First-principles data

According to DFT (PBEsol), SrVTcB6 (Imm2) has an αK_T (PBEsol, 300 K) of 3.91 MPa/K.
At the DFT (PBEsol) level, Mo3U2Si4 (P2_1/c, #14) shows an αK_T (PBEsol, 300 K) of 2.92 MPa/K.
According to DFT (PBEsol), cubic K2LiAlF6 (Fm-3m) has an αK_T (PBEsol, 300 K) of 5.45 MPa/K.
According to DFT (PBEsol), Sn3Pb2NbCs2 (Cmcm, #63) has an αK_T (PBEsol, 300 K) of 0.63 MPa/K.
At the DFT (PBEsol) level, GaKTeO5 (P-1, #2) shows an αK_T (PBEsol, 300 K) of 2.10 MPa/K.
At the DFT (PBEsol) level, calcite-type ScBO3 (R-3c) shows an αK_T (PBEsol, 300 K) of 2.49 MPa/K.
According to DFT (PBEsol), Zr2PbSrS6 (Pmc2_1, #26) has an αK_T (PBEsol, 300 K) of 2.89 MPa/K.
At the DFT (PBEsol) level, MgPtO3 (R-3) shows an αK_T (PBEsol, 300 K) of 3.19 MPa/K.
At the DFT (PBEsol) level, ZrPa3S4 (Pm-3m, #221) shows an αK_T (PBEsol, 300 K) of 3.39 MPa/K.
At the DFT (PBEsol) level, calcite-type GaBO3 shows an αK_T (PBEsol, 300 K) of 3.61 MPa/K.
At the DFT (PBEsol) level, NbLi2KO4 (Ama2, #40) shows an αK_T (PBEsol, 300 K) of 2.92 MPa/K.
At the DFT (PBEsol) level, AlIrHf (Pnma, #62) shows an αK_T (PBEsol, 300 K) of 3.46 MPa/K.
At the DFT (PBEsol) level, Au4PbBaS4 (C2, #5) shows an αK_T (PBEsol, 300 K) of 1.05 MPa/K.
According to DFT (PBEsol), Tc3Nb3Cs2S6 (Pm, #6) has an αK_T (PBEsol, 300 K) of 1.55 MPa/K.